Relaxed structures from a DFT study of S on Zn's site at the perfect screw dislocation in ZnS (F-43m)

They can include metastable forms and reference structures, such as a clean host or a free molecule. Learned potentials proposed many of the starting structures, and made any amorphous part.

The defect in the dipole's cell (S289Zn287, charge +2), relaxed in r2SCAN:
576
Lattice="20.1315 -18.6379 1.9058 19.5898 18.6379 -1.9058 0 0 15.2456" pbc="T T T"
S 11.743 8.912 -0.902
Zn 27.187 9.763 -0.776
Zn 13.949 9.654 -0.67
S 22.76 5.895 -0.57
S 24.974 9.009 -0.63
S 13.948 11.987 -0.613
Zn 18.35 6.583 -0.537
S 18.363 8.912 -0.54
Zn 20.552 9.719 -0.528
Zn 22.744 12.845 -0.451
S 20.551 12.045 -0.409
Zn 16.143 12.77 -0.44
S 16.1 15.097 -0.207
S 22.701 15.17 -0.223
Zn 18.286 15.904 -0.154
S 1.885 -0.378 0.146
Zn 4.066 0.429 0.204
Zn 37.199 0.358 0.22
Zn 25.15 -2.653 0.308
S 35.003 -0.452 0.293
Zn 11.927 -2.74 0.4
S 8.474 -0.349 0.404
Zn 31.085 0.475 0.435
S 4.027 2.753 0.438
Zn 6.218 3.533 0.62
Zn 32.776 3.492 0.58
S 29.598 -3.313 0.696
S 30.53 2.676 0.721
S 32.707 5.801 0.747
S 6.22 5.864 0.675
Zn 29.646 -5.723 0.836
Zn 8.43 6.596 0.901
Zn 28.299 6.641 0.966
Zn 10.634 9.697 0.97
Zn 9.801 -5.754 1.113
S 10.654 2.678 1.074
Zn 25.937 3.682 1.065
S 12.85 5.779 1.135
S 28.291 8.958 1.105
Zn 10.637 0.352 1.16
S 26.065 5.951 1.203
S 15.055 8.885 1.246
S 7.597 -6.547 1.289
Zn 12.86 3.441 1.278
Zn 15.049 6.552 1.287
Zn 23.859 9.76 1.3
S 9.815 -3.427 1.354
S 17.276 2.684 1.449
S 23.818 2.853 1.396
S 19.465 5.823 1.379
Zn 21.645 6.639 1.35
S 21.666 8.961 1.374
Zn 17.25 9.674 1.363
S 23.862 12.083 1.435
Zn 31.805 -2.718 1.503
Zn 23.851 0.566 1.525
Zn 19.451 3.499 1.48
S 17.248 12.004 1.46
Zn 19.438 12.807 1.509
Zn 5.298 -2.659 1.62
S 15.135 -0.458 1.58
Zn 17.311 0.357 1.669
S 19.396 15.132 1.73
Zn 21.582 15.94 1.711
S 21.761 -0.36 1.752
S 28.017 -0.115 1.793
S 19.691 -3.495 2.087
Zn 15.26 -2.761 2.085
Zn 21.863 -2.687 2.097
S 5.171 -0.356 2.092
S 38.307 -0.416 2.095
Zn 0.774 0.393 2.073
Zn 33.828 0.287 2.247
S 17.551 -15.952 2.343
Zn 19.751 -15.151 2.306
Zn 19.708 -5.831 2.302
S 13.091 -3.556 2.313
S 26.292 -3.437 2.325
Zn 7.342 0.448 2.312
S 19.735 -12.82 2.419
Zn 21.933 -12.028 2.442
S 21.932 -9.691 2.434
Zn 17.524 -8.958 2.443
S 17.522 -6.628 2.352
S 24.123 -6.566 2.395
S 31.598 -0.516 2.372
Zn 15.337 -12.068 2.509
Zn 24.13 -8.917 2.515
Zn 13.11 -5.868 2.547
Zn 26.325 -5.838 2.524
S 33.801 2.637 2.466
S 7.332 2.765 2.537
S 15.324 -9.744 2.564
S 28.56 -9.7 2.706
Zn 28.517 -2.972 2.667
Zn 29.485 3.45 2.693
Zn 31.596 6.572 2.686
Zn 10.908 -8.907 2.839
S 30.761 -6.593 2.763
S 9.538 5.808 2.836
S 29.366 5.761 2.843
Zn 9.535 3.471 2.935
S 11.737 8.906 2.908
S 10.906 -6.581 2.973
S 27.036 2.877 3.037
Zn 11.742 6.567 3.014
Zn 27.183 9.756 3.04
Zn 24.941 6.677 3.144
Zn 13.943 9.653 3.136
Zn 32.965 -5.873 3.182
Zn 6.476 -5.775 3.228
S 11.812 -0.522 3.219
S 13.966 2.65 3.216
S 16.158 5.781 3.209
S 24.974 8.99 3.193
S 13.945 11.986 3.185
S 27.039 0.719 3.339
Zn 16.154 3.449 3.334
Zn 22.724 3.568 3.348
S 22.759 5.878 3.262
Zn 18.347 6.583 3.279
S 18.359 8.912 3.271
Zn 20.548 9.718 3.288
S 32.946 -3.545 3.401
Zn 8.598 -2.617 3.414
Zn 13.983 0.31 3.435
S 20.571 2.729 3.404
S 20.549 12.044 3.403
Zn 16.14 12.77 3.368
Zn 22.742 12.844 3.363
S 6.428 -3.444 3.477
S 25.088 -0.116 3.481
Zn 35.133 -2.769 3.622
S 18.453 -0.414 3.606
Zn 20.616 0.411 3.632
S 16.106 15.096 3.604
S 22.701 15.169 3.588
Zn 18.29 15.905 3.655
S 16.38 -3.543 4.009
Zn 18.552 -2.732 3.965
S 1.882 -0.382 3.955
Zn 4.064 0.425 4.015
Zn 37.181 0.354 4.02
S 23.002 -3.444 4.068
S 34.983 -0.458 4.092
S 20.854 -15.92 4.198
S 20.817 -6.595 4.226
Zn 11.925 -2.742 4.212
S 8.475 -0.351 4.215
S 4.024 2.747 4.249
Zn 16.429 -15.195 4.268
Zn 23.047 -15.125 4.253
S 23.037 -12.794 4.35
Zn 18.621 -12.064 4.331
S 18.624 -9.73 4.348
Zn 20.819 -8.938 4.333
Zn 16.404 -5.867 4.254
Zn 23.003 -5.823 4.284
Zn 25.238 -3.054 4.292
S 16.417 -12.863 4.4
S 25.237 -9.686 4.435
S 14.215 -6.658 4.441
Zn 32.697 3.413 4.409
Zn 6.216 3.525 4.432
Zn 25.237 -12.023 4.474
Zn 14.21 -8.983 4.484
S 27.446 -6.603 4.462
S 6.215 5.854 4.488
Zn 27.447 -8.951 4.591
S 29.715 -3.58 4.556
S 30.43 2.63 4.609
S 32.677 5.749 4.562
S 11.996 -9.74 4.715
Zn 29.677 -5.916 4.683
Zn 8.427 6.581 4.716
Zn 30.292 0.333 4.767
Zn 28.294 6.611 4.804
Zn 10.638 9.655 4.806
Zn 9.798 -5.759 4.925
S 10.652 2.676 4.886
S 12.846 5.778 4.948
S 28.286 8.933 4.91
Zn 10.638 0.349 4.972
S 26.078 5.861 5.015
S 7.594 -6.555 5.102
Zn 12.858 3.44 5.09
Zn 15.046 6.551 5.098
S 15.051 8.884 5.054
Zn 23.855 9.755 5.117
S 9.813 -3.432 5.166
Zn 25.988 3.575 5.191
S 19.461 5.82 5.193
Zn 21.641 6.636 5.179
S 21.662 8.958 5.188
Zn 17.246 9.674 5.174
S 23.859 12.079 5.248
Zn 31.862 -2.765 5.338
S 17.276 2.682 5.261
S 23.838 2.769 5.264
Zn 19.453 3.494 5.304
S 17.246 12.004 5.269
Zn 19.437 12.808 5.32
Zn 5.298 -2.661 5.431
S 15.136 -0.459 5.39
S 21.781 -0.385 5.542
Zn 17.313 0.354 5.48
S 19.399 15.134 5.539
Zn 21.585 15.942 5.522
S 28.338 -0.641 5.565
Zn 23.916 0.481 5.61
S 19.675 -3.507 5.891
Zn 15.258 -2.763 5.895
S 5.173 -0.358 5.902
S 38.302 -0.415 5.895
Zn 0.77 0.392 5.879
Zn 21.846 -2.708 5.953
Zn 19.74 -15.159 6.114
Zn 19.698 -5.842 6.121
S 13.089 -3.56 6.122
Zn 33.877 0.314 6.051
Zn 7.343 0.445 6.125
S 17.539 -15.958 6.15
S 19.726 -12.828 6.229
S 21.923 -9.704 6.245
S 17.512 -6.64 6.163
S 24.121 -6.595 6.206
S 26.362 -3.564 6.213
Zn 15.304 -12.096 6.32
Zn 21.924 -12.04 6.252
Zn 17.509 -8.972 6.255
Zn 24.121 -8.937 6.325
S 31.715 -0.544 6.284
S 33.807 2.647 6.279
S 7.331 2.761 6.349
S 15.31 -9.766 6.375
Zn 13.105 -5.873 6.358
Zn 26.341 -5.907 6.374
Zn 28.591 -2.768 6.395
S 28.557 -9.718 6.525
Zn 31.602 6.578 6.502
S 30.78 -6.646 6.626
Zn 29.366 3.491 6.584
Zn 10.901 -8.92 6.653
Zn 9.534 3.467 6.749
S 9.537 5.802 6.652
S 29.387 5.808 6.677
S 11.742 8.891 6.741
S 10.902 -6.592 6.782
Zn 11.743 6.554 6.835
Zn 27.183 9.746 6.848
Zn 32.984 -5.903 7
Zn 6.473 -5.778 7.04
S 11.811 -0.524 7.03
S 13.964 2.649 7.028
S 27.183 2.699 6.956
S 16.155 5.781 7.02
Zn 24.961 6.65 6.957
S 24.977 8.97 6.996
Zn 13.949 9.639 6.954
S 13.957 11.969 7.007
Zn 16.153 3.447 7.144
S 22.768 5.86 7.071
Zn 18.343 6.583 7.092
S 18.355 8.913 7.082
Zn 20.544 9.72 7.101
S 32.971 -3.581 7.236
Zn 8.595 -2.62 7.227
Zn 13.983 0.308 7.245
S 20.576 2.714 7.217
Zn 22.737 3.544 7.194
S 20.545 12.047 7.215
Zn 16.147 12.765 7.182
Zn 22.739 12.847 7.174
S 6.425 -3.447 7.29
Zn 27.226 0.366 7.3
Zn 35.145 -2.767 7.438
S 18.458 -0.419 7.41
S 25.037 -0.398 7.448
Zn 20.634 0.39 7.443
S 16.119 15.092 7.417
S 22.698 15.172 7.401
Zn 18.3 15.907 7.467
S 16.375 -3.545 7.819
Zn 18.548 -2.737 7.776
S 1.888 -0.379 7.759
Zn 4.068 0.428 7.823
Zn 37.199 0.358 7.833
S 22.967 -3.494 7.871
S 35.011 -0.458 7.908
S 20.852 -15.92 8.005
S 20.81 -6.61 8.036
Zn 11.925 -2.744 8.022
Zn 25.144 -2.714 7.983
S 8.473 -0.353 8.029
Zn 16.428 -15.19 8.076
Zn 23.046 -15.126 8.063
Zn 18.617 -12.067 8.14
Zn 20.813 -8.946 8.144
Zn 16.403 -5.869 8.065
Zn 23.002 -5.833 8.09
S 4.027 2.751 8.059
S 16.414 -12.861 8.209
S 23.036 -12.795 8.16
S 18.617 -9.735 8.158
S 25.24 -9.687 8.247
Zn 32.718 3.444 8.223
Zn 6.218 3.53 8.243
Zn 25.236 -12.022 8.286
Zn 14.212 -8.98 8.295
S 14.215 -6.656 8.252
S 27.464 -6.617 8.3
S 29.713 -3.526 8.344
Zn 30.506 0.323 8.347
S 6.218 5.859 8.3
Zn 27.453 -8.958 8.416
S 30.502 2.655 8.413
S 32.7 5.775 8.377
S 12.002 -9.732 8.527
Zn 29.674 -5.865 8.498
Zn 8.429 6.586 8.533
Zn 28.282 6.626 8.614
Zn 10.637 9.678 8.622
Zn 9.797 -5.763 8.734
S 10.652 2.674 8.699
S 28.285 8.949 8.727
Zn 10.638 0.348 8.785
S 12.847 5.776 8.769
S 26.081 5.848 8.828
S 7.593 -6.561 8.909
Zn 12.858 3.438 8.904
Zn 26.07 3.523 8.88
Zn 15.047 6.548 8.913
S 15.053 8.88 8.874
Zn 23.859 9.752 8.917
S 9.813 -3.435 8.975
S 19.463 5.816 8.999
Zn 21.647 6.631 8.979
S 21.664 8.955 8.994
Zn 17.247 9.674 8.988
S 17.276 2.68 9.069
S 23.885 2.738 9.066
Zn 19.454 3.488 9.109
S 17.246 12.005 9.088
S 23.861 12.078 9.054
Zn 19.435 12.812 9.134
Zn 31.84 -2.775 9.15
Zn 5.296 -2.659 9.244
S 15.137 -0.46 9.198
S 28.358 -0.37 9.247
Zn 17.316 0.351 9.284
Zn 23.92 0.416 9.333
Zn 21.582 15.947 9.337
S 21.748 -0.39 9.375
S 19.395 15.137 9.359
S 19.663 -3.513 9.704
Zn 15.258 -2.764 9.706
Zn 21.837 -2.71 9.741
S 5.171 -0.354 9.715
S 38.33 -0.412 9.699
Zn 0.792 0.401 9.688
Zn 19.747 -15.153 9.923
Zn 19.698 -5.843 9.928
S 13.089 -3.558 9.933
S 26.297 -3.469 9.924
Zn 33.887 0.319 9.854
Zn 7.341 0.449 9.937
S 17.548 -15.953 9.956
S 19.731 -12.823 10.038
S 17.512 -6.638 9.974
S 24.129 -6.579 10.014
Zn 28.466 -2.636 10.033
Zn 15.319 -12.083 10.134
Zn 21.929 -12.032 10.063
S 21.931 -9.697 10.055
Zn 17.515 -8.968 10.067
Zn 24.129 -8.919 10.135
Zn 26.329 -5.815 10.15
S 31.711 -0.529 10.079
S 33.834 2.654 10.088
S 15.317 -9.755 10.188
Zn 13.106 -5.871 10.169
S 7.332 2.767 10.162
S 28.562 -9.713 10.347
Zn 31.606 6.592 10.307
S 30.777 -6.62 10.441
Zn 29.393 3.497 10.353
Zn 10.902 -8.916 10.463
S 9.539 5.809 10.467
S 29.397 5.821 10.481
S 10.903 -6.587 10.594
Zn 9.536 3.472 10.562
Zn 11.742 6.57 10.649
S 11.739 8.911 10.558
Zn 24.959 6.659 10.736
Zn 27.181 9.759 10.658
Zn 32.987 -5.909 10.81
Zn 6.474 -5.778 10.847
S 11.812 -0.523 10.842
S 13.964 2.647 10.839
S 27.195 2.765 10.778
S 16.158 5.779 10.832
S 24.976 8.981 10.801
Zn 13.949 9.646 10.77
S 13.949 11.978 10.829
S 22.77 5.858 10.872
Zn 18.346 6.582 10.897
S 18.36 8.912 10.892
Zn 20.548 9.723 10.904
S 32.983 -3.585 11.032
Zn 8.596 -2.618 11.037
S 20.581 2.72 11.022
Zn 16.152 3.445 10.952
Zn 22.755 3.535 10.952
S 20.549 12.048 11.024
Zn 16.142 12.767 11
Zn 22.743 12.848 10.981
S 6.426 -3.445 11.099
Zn 13.986 0.306 11.055
Zn 27.222 0.457 11.117
Zn 35.159 -2.774 11.246
S 18.441 -0.419 11.226
Zn 20.611 0.396 11.247
S 16.102 15.095 11.243
S 22.701 15.173 11.211
S 25.054 -0.363 11.255
Zn 18.287 15.909 11.287
S 16.374 -3.543 11.632
Zn 18.547 -2.736 11.586
S 1.886 -0.374 11.579
Zn 4.067 0.433 11.638
Zn 37.242 0.368 11.632
S 22.972 -3.476 11.673
S 35.061 -0.456 11.684
S 20.863 -15.912 11.815
S 20.818 -6.602 11.845
Zn 11.927 -2.742 11.834
Zn 25.148 -2.673 11.759
S 8.474 -0.35 11.839
Zn 16.449 -15.183 11.886
Zn 23.055 -15.115 11.873
Zn 16.405 -5.865 11.876
Zn 23.007 -5.814 11.893
S 4.029 2.757 11.872
S 16.429 -12.853 12.021
S 23.044 -12.784 11.971
Zn 18.629 -12.059 11.952
S 18.627 -9.727 11.969
Zn 20.822 -8.937 11.953
Zn 32.749 3.463 12.019
Zn 25.243 -12.006 12.096
S 25.247 -9.669 12.058
Zn 14.216 -8.972 12.106
S 14.217 -6.649 12.064
S 27.454 -6.563 12.086
S 29.673 -3.428 12.086
Zn 30.547 0.376 12.067
Zn 6.22 3.539 12.055
S 6.221 5.871 12.112
Zn 27.452 -8.911 12.216
S 30.524 2.691 12.206
S 32.712 5.791 12.184
S 12.007 -9.719 12.339
Zn 29.653 -5.778 12.276
Zn 8.431 6.608 12.34
Zn 28.288 6.643 12.405
Zn 10.627 9.724 12.426
Zn 9.799 -5.757 12.545
S 10.654 2.676 12.51
S 28.289 8.964 12.536
Zn 10.638 0.35 12.595
Zn 26.042 3.595 12.632
S 12.852 5.776 12.575
S 26.074 5.905 12.635
S 7.594 -6.55 12.721
Zn 12.86 3.438 12.714
Zn 15.051 6.549 12.724
S 15.059 8.882 12.685
Zn 23.859 9.762 12.72
S 9.815 -3.43 12.787
S 19.464 5.822 12.807
Zn 21.644 6.643 12.767
S 21.665 8.965 12.8
Zn 17.253 9.673 12.798
Zn 31.828 -2.823 12.925
S 17.272 2.682 12.879
S 23.876 2.77 12.865
Zn 19.447 3.495 12.903
S 17.25 12.003 12.898
S 23.863 12.086 12.864
Zn 19.439 12.809 12.945
S 15.134 -0.459 13.013
Zn 5.298 -2.657 13.053
S 28.39 -0.31 13.072
Zn 17.31 0.354 13.099
Zn 23.892 0.449 13.084
Zn 21.583 15.943 13.147
S 21.738 -0.378 13.182
S 19.397 15.134 13.168
S 19.671 -3.506 13.517
Zn 15.261 -2.761 13.52
Zn 21.844 -2.7 13.537
S 5.172 -0.353 13.526
S 38.314 -0.41 13.529
Zn 0.78 0.399 13.508
Zn 34.006 0.34 13.616
Zn 19.763 -15.144 13.735
Zn 19.704 -5.837 13.735
S 13.092 -3.554 13.747
S 26.29 -3.442 13.722
S 31.821 -0.507 13.737
Zn 7.342 0.451 13.746
S 17.567 -15.945 13.768
S 17.518 -6.631 13.785
S 24.132 -6.565 13.823
Zn 28.445 -2.596 13.816
S 19.742 -12.814 13.851
Zn 15.332 -12.072 13.941
Zn 21.939 -12.023 13.875
S 21.938 -9.688 13.867
Zn 17.523 -8.961 13.876
Zn 24.135 -8.907 13.945
Zn 26.328 -5.794 13.95
S 33.854 2.669 13.893
S 15.325 -9.746 13.998
Zn 13.11 -5.866 13.98
S 7.333 2.769 13.971
S 28.559 -9.686 14.149
Zn 29.416 3.533 14.118
Zn 31.618 6.608 14.107
S 30.751 -6.558 14.236
Zn 10.906 -8.904 14.272
S 9.54 5.813 14.271
S 29.404 5.843 14.283
S 10.906 -6.577 14.406
Zn 9.536 3.475 14.37
S 27.184 2.865 14.545
Zn 11.744 6.571 14.45
Zn 24.946 6.699 14.535
Zn 32.973 -5.888 14.628
S 16.161 5.78 14.644
Zn 6.477 -5.773 14.66
S 11.812 -0.521 14.654
S 13.967 2.649 14.652
Zn 22.704 3.585 14.709
Zn 8.598 -2.615 14.848
Zn 27.127 0.594 14.793
S 20.56 2.729 14.827
Zn 16.155 3.448 14.766
S 32.928 -3.561 14.856
S 6.428 -3.442 14.911
Zn 13.984 0.309 14.869
S 18.445 -0.415 15.042
S 25.032 -0.338 15.02
Zn 35.119 -2.761 15.062
Zn 20.608 0.405 15.053
S 16.383 -3.538 15.446
Zn 18.556 -2.732 15.4
S 22.986 -3.466 15.484
S 20.861 -15.912 15.632
Zn 16.471 -15.169 15.696
Zn 23.054 -15.114 15.687
S 20.822 -6.593 15.657
Zn 16.411 -5.861 15.687
Zn 23.011 -5.811 15.702
S 16.436 -12.843 15.833
S 23.046 -12.781 15.785
Zn 18.637 -12.052 15.763
S 18.631 -9.721 15.781
Zn 20.826 -8.931 15.764
Zn 25.244 -12.001 15.909
S 25.249 -9.66 15.87
Zn 14.223 -8.966 15.915
S 14.222 -6.644 15.875
S 27.454 -6.542 15.892
Zn 27.456 -8.902 16.027
S 12.012 -9.708 16.148
